DFT results

Calculations on rhombohedral ordered Si₁.₅Ge₁.₅N₄ (R3̄m, #166) with GGA-PBEsol yield a density of 5.387 g/cm³, a mean distance to the nearest neighbour of 1.837 Å, a lattice constant a of 5.653 Å, a lattice constant c of 13.84 Å, a mean distance from Ge to its 4 nearest neighbours of 1.973 Å and a mean distance from Si to its 4 nearest neighbours of 1.836 Å.
Calculations on cubic ZrCe₃O₈ (Pm3̄m, #221) with GGA-PBE yield a density of 6.825 g/cm³, a mean distance to the nearest neighbour of 2.287 Å, a lattice constant a of 5.379 Å, a mean distance from Ce to its 8 nearest neighbours of 2.351 Å and a mean distance from Zr to its 8 nearest neighbours of 2.265 Å.
Calculations on tetragonal Ga₂TlNaTe₄ (I422, #97) with GGA-PBEsol yield a density of 6.392 g/cm³, a mean distance to the nearest neighbour of 2.837 Å, a lattice constant a of 8.206 Å, a lattice constant c of 6.769 Å, a mean distance from Tl to its 10 nearest neighbours of 3.450 Å and a mean distance from Na to its 10 nearest neighbours of 3.450 Å.
With GGA-PBEsol, we obtain for BaPbF2ClI (Pm) a density of 6.173 g/cm³, a mean distance to the nearest neighbour of 2.763 Å, a lattice constant a of 8.058 Å, a lattice constant b of 4.269 Å, a lattice constant c of 8.521 Å and a β of the conventional cell of 90.22 °.